Calculated properties

According to DFT (r2SCAN), the (20-23) surface of Cr2GeC MAX phase [P63/mmc] has an E_surf of 1.71 J/m^2.
At the DFT-PBEsol level, the (331) face of CoW2Ti [Fm-3m] shows an E_surf of 2.74 J/m^2.
According to r2SCAN+U, RhFe3O6 [Cm] has a mass density of 5.43 g/cm³ and an energy relative to the most stable decomposition products of 48 meV/atom.
At the DFT (r2SCAN) level, the (001) surface of Fe9Si [I41/a] shows an E_surf of 2.46 J/m^2.
According to DFT (r2SCAN), Ca2NiAg [C2/m] has an average volume per atom of 25.6 Å³ per atom.
According to DFT (r2SCAN), CuLu3O5 [P21/m] has an E_form of -3.20 eV/atom.
According to HSE06, with r2SCAN's spin-orbit correction, ZnTe [F-43m] has a calculated cell absorber E_g of 2.16 eV. Experiment gives it a band gap of 2.26 eV (298 K).
At the DFT (r2SCAN) level, Fe3CaO4 [I-42m] (remark: the magnetic order is undecided) shows a maximum atomic magnetic moment μ_max of 3.32 Bohr magnetons, a net magnetization of 0.49 T and an energy gain of the FM state over the most stable alternative spin configuration of -112 meV per magnetic atom.
At the r2SCAN+rVV10 level, Sb14B19N19Te14S7 [P3] shows an average volume per atom of 19.8 Å³ per atom.
According to revTPSS, ZnFeBaAs2 [P4/nmm] has a maximum atomic magnetic moment μ_max of 2.28 Bohr magnetons, a net magnetization of 0.00 T, an abs((N_↑ − N_↓)/(N_↑ + N_↓)) at E_F of 0.00 % and an energy gain of the FM state over the most stable alternative spin configuration of -162 meV per magnetic atom.
According to DFT (r2SCAN), Zn3TeO6 [C2/c] has a mass density of 6.15 g/cm³, an energy relative to the most stable decomposition products of 6 meV/atom and an atomisation energy per atom of 3.84 eV/atom.
At the DFT (r2SCAN) level, ZrSc4N2 [P3m1] (remark: the magnetic order is undecided) shows a net magnetic moment μ of 0.03 μB per atom.
According to DFT (r2SCAN), TaSb2 [C2/m] has a modulus of elasticity in shear of 79 GPa and an elastic modulus of 190 GPa.
According to r2SCAN+rVV10, Ag3RuCl6 [P-1] (remark: the magnetic order is undecided) has a net magnetic moment μ of 0.00 μB per atom.
At the DFT (r2SCAN) level, AlSi3N5 [Pna21] shows a mass density of 3.14 g/cm³ and an atomisation energy per atom of 5.92 eV/atom.
According to DFT (r2SCAN), TaInTl2S5 [P21/m] has an average volume per atom of 24.4 Å³ per atom.
At the DFT (r2SCAN) level, RhRuV2As2 [P-4m2] shows a bulk elastic modulus of 182 GPa.
According to r2SCAN+rVV10, FeCsTe2 [I-4m2] has an E_form of -0.59 eV/atom.
According to r2SCAN+rVV10, IrO5As [P212121] has a mass density of 6.22 g/cm³.
At the DFT (r2SCAN) level, the (116) face of InSc2Ba3NaAs2O5 [I-4m2] shows an E_vac − E_VBM of 3.02 eV.
According to AFQMC on the volume (against r2SCAN), YThAu2InSn [P-4m2] has a ΔV/V (AFQMC − DFT) of -2.5 %.
According to r2SCAN+rVV10, Bi3InMnSc [P63mc] has a maximum atomic magnetic moment μ_max of 4.16 Bohr magnetons, a net magnetization of 0.29 T, an abs((N_↑ − N_↓)/(N_↑ + N_↓)) at E_F of 32 % and an energy gain of the FM state over the most stable alternative spin configuration of 15 meV per magnetic atom.
At the DFT (r2SCAN) level, Ir2CaAs2 [I4/mmm] shows a net magnetic moment μ of 0.00 μB per atom.
According to DFT (r2SCAN), RuFe3Sr2Si4 [P4/nmm] has a modulus of elasticity in shear of 58 GPa and an elastic modulus of 133 GPa.